First-principles data

According to B3LYP-D4/C-PCM, the second intermediate (Int2) in aqueous H₃PO₄/H₃O⁺ cleavage of the Si-O bond in the Si(OSiH₃)(OH)₂-OH SiO₂ cluster model (3 further explicit waters, etchant at 1 mol/L, its parts already together, associative path; at this point: adduct) has a Si-O distance (bond to the leaving group) of 1.899 Å. At the r²SCAN on r²SCAN+rVV10 geometries level, a surface Hf atom (bonded to 7 O; 2.6 Å below the adsorbate-free surface's top heavy atom) beside intact adsorbed Ta(NMe2)5 on am-HfO₂ with a surface OH concentration of 6.7 per nm² (adsorbed at an areal density of 0.84/nm²) (remark: one small patch, and a learned potential made the glass; a bond of the surface opens) shows a Bader charge of Hf (ground state) of 2.65 e and a Bader charge of Hf (with the core hole, counting its charge) of 2.80 e. According to r²SCAN+rVV10, a Mo atom (in F4Mo; bonded to 4 F, and to 2 O of the surface) of reacted MoF6 (split into F4MoO (with O from the slab, on O and Ti) and 2 × F (on Ti)) on bare rutile TiO2(110) (coverage 0.87 per nm²) (remark: other products may be lower) has a shortest bond length Mo-F of 1.82 Å, a longest bond length Mo-F of 2.26 Å, a shortest bond length Mo-O (to the surface) of 1.67 Å, a longest bond length Mo-O (to the surface) of 1.92 Å and a height above the adsorbate-free surface's top heavy atom of 2.2 Å. According to PBEsol on HSE06 geometries, a complex of Al incorporated on the In sublattice and Al incorporated on the In sublattice in c-indium sesquioxide (charge +1, spin 1/2, on the In site with 6 O at a mean 2.18 Å and the In site with 6 O at a mean 2.19 Å, about C1 symmetry, nucleus: Al with 5 O at 1.84 to 1.95 Å, part of the defect, 2.85 Å from the atom with the most spin) (remark: the isotropic part lacks core polarization) has an isotropic ²⁷Al hyperfine coupling a of -2.36 MHz and an axial ²⁷Al hyperfine coupling b (A∥ = a + 2b) of 0.38 MHz.